DFT results

With PBEsol, we obtain for ordered TiSb0.5P0.5 (space group P6_3/mmc) a bulk elastic modulus of 126 GPa. Calculations on NpO12Sm6 (space group R-3) with r2SCAN yield a bulk elastic modulus of 143 GPa. Calculations on Hf2Sb3Sn (space group P2_1/m) with r²SCAN+rVV10 yield a bulk elastic modulus of 97 GPa. With r²SCAN+rVV10, we obtain for K3Cu3P2 (space group R-3m) a bulk elastic modulus of 33 GPa. Calculations on Cd2MgSe3 (space group Imm2) with r²SCAN+rVV10 yield a bulk elastic modulus of 53 GPa. With r²SCAN+rVV10, we obtain for ZrPd2 (space group Immm) a bulk elastic modulus of 166 GPa. Calculations on Ru3SnC (space group Pm-3m) with r2SCAN yield a bulk elastic modulus of 266 GPa. Calculations on MnSe4Tb2 (space group Fd-3m) with r2SCAN yield a bulk elastic modulus of 58 GPa. With r2SCAN, we obtain for orthorhombic yttrium barium copper oxide a bulk elastic modulus of 126 GPa. When it is measured, the bulk modulus is 103 GPa (oxygen-deficient O7-δ, high-pressure X-ray diffraction). With r2SCAN, we obtain for Fe3AlH (space group Pm-3m) a bulk elastic modulus of 146 GPa. With r2SCAN, we obtain for lithium disilicate (space group Ccc2) a bulk elastic modulus of 83 GPa. Calculations on ordered Ta0.5Nb0.5B (space group Amm2) with r2SCAN yield a bulk elastic modulus of 287 GPa. Calculations on BiMgRh (space group F-43m) with r²SCAN+rVV10 yield a bulk elastic modulus of 95 GPa. With r2SCAN, we obtain for La2Pt4Al3 (space group Cmce) a bulk elastic modulus of 124 GPa. With PBEsol, we obtain for D019 GaTi3 (space group P6_3/mmc) a bulk elastic modulus of 127 GPa. Calculations on 27R-silicon carbide (space group R3m) with r2SCAN yield a bulk elastic modulus of 228 GPa. Measurements on SiC (phase not stated) find a bulk modulus of 221 GPa.